DFT results

## Al3 As4 In1(010) surface (Cm), 6.1 Å slab
DFT-PBEsol results
surface energy per unit area: 0.70 J m⁻²

## Mo1 O6 Sn1 Sr1(11-20) surface (P312), 10.7 Å slab
DFT-PBE results
remark: doubtful: it includes the strain energy of another functional's geometry
surface energy per unit area: 0.74 J m⁻²